With optB88-vdW//r2SCAN+rVV10, we obtain for the reaction O-H* + MoO2Cl2 → O-MoO2Cl* + HCl at a full inhibitor layer of butanoic acid (bound by nPrCOOH + OH* → C4H7O2* + H2O; 3.4 per nm²) on amorphous SiO2 surface bearing 4.1 OH groups per nm² (in-plane cell area 1.45 nm²) (remark: not checked against measurements; an unconfirmed saddle; one patch of a glass that a learned potential made; the slab has a lower form) a TS energy relative to separated reactants of 0.76 eV and an activation energy Ea referenced to the adsorbed state of 1.66 eV.